Within PBEsol, a gallium substitutional on manganese (Ga_Mn) in MgMnSeTe in Pm (1 in 8) (remark: doubtful) is found to have a substitutional energy of -0.21 eV.
La substituting for Th in BaThBr6 in Pmma (1 in 4) was studied in MACE-MPA-0 (machine-learned potential) (remark: doubtful: it includes the strain energy of another functional's geometry), where its substitutional energy equals -0.01 eV.
P substituting for Se in TeSe in P3221 (under +1.6% of biaxial strain in the (0001) plane, 1 in 12) was studied in PET-OMAD-S+D3(BJ) (machine-learned potential) (remark: doubtful: it relaxed to a cell whose proportions differ from the given one's by over 8%), where its substitutional energy equals 0.25 eV.
Within WC, a tin substitutional on indium (Sn_In) in CuAu-type copper indium diselenide (1 in 8) (remark: doubtful: it includes the strain energy of another functional's geometry) is found to have a substitutional energy of 0.94 eV.